Q: What does r2SCAN give for a V_Pd^{0} center in PdCuP2O7 (space group C2/c) (at the Pd-rich extreme)?
A: The formation energy is 3.04 eV.

Task: estimate the r2SCAN result for the N_O–Sr_La complex in hexagonal lanthana (space group P-3m1) (remark: the host may rearrange around N_O–Sr_La(+1); the host may rearrange around N_O(+2)).
Answer: binding energy (positive if they attract) (N_O(+2) + Sr_La(-1) → N_O–Sr_La(+1)) 0.43 eV

Q: What does r²SCAN with HSE06 band edges give for O on N's site in ScWN3 (space group P21/m) (site 2e at 0.21 0.25 0.61)?
A: The transition level above valence band (+1/0) is 2.17 eV and the transition level below conduction band (+1/0) is 0.41 eV.

Q: What does r²SCAN+rVV10 with HSE06 band edges give for a S_Mo center in Mo2SeS3 (space group P3m1) (at (0, 0, 0) on Wyckoff site 1a, growth optimized to form this defect) (remark: further charges may be stable)?
A: The formation energy with Fermi level in mid gap is 4.25 eV.

Task: estimate the r2SCAN result for Ru2Gd5 (001) (space group C2/c) (outermost layer GdRu, subsurface Gd).
Answer: surface energy 1.23 J/m²

Q: What does r²SCAN with HSE06 band edges give for In on Cd's site in Cd(HF)(AsF6)2 (space group P21/c)?
A: The emission width at 300 K (hole capture at charge 0) is 0.87 eV.

Q: What does r²SCAN+rVV10 with HSE06 band edges give for a V_Si center in Na3SiSe4 (space group P2_1/c) (at (0.11, 0.22, 0.03) on a 4e lattice site) (remark: further charges may be stable)?
A: The emission width at 300 K (hole capture at charge -1) is 0.49 eV.

Q: What does r2SCAN give for a V_Si^{0} center in β-silicon triboride (Wyckoff site 8h, x = 0, y = 0.15, z = 0.0, silicon-rich growth)?
A: The change of net moment is 0.0 μB.